DFT results

We ran r2SCAN+rVV10 on a slab model of the monoclinic HfO2 (-111) surface (P21/c, free-standing, 6 cation layers) (bare, doped with 1 Ta for Hf and 1 N for O per 44 Å² cell, dopants in the outermost cation layer) (remark: not checked against measurements) and found that its shortest Ta–N distance is 1.90 Å and its average change in bond vectors far from the dopants is 0.01 Å.